First-principles data

compound & symmetry & case & theory & remark & highest Γ-point phonon frequency [cm^-1] \\
\hline
Hf$_{2}$TiS$_{6}$ & P$\bar{3}$m1, trigonal & under biaxial strain of +1% in the (0001) plane & r2SCAN+D3(BJ) & without LO-TO splitting & 346 \\